Computed values

1. individual rhenium atom adsorbed on Si(111) whose outermost atoms are each terminated by one fluorine atom: r2SCAN+rVV10 (remark: an idealized termination) adatom–Si bond length (shortest) at the lowest-barrier diffusion transition state 2.22 angstrom, transition-state height above the clean surface's topmost atom, for the lowest-barrier hop -0.59 angstrom, Hirshfeld spin moment (absolute value) of the diffusing adatom at the top of the lowest hopping barrier 0.90 μ_B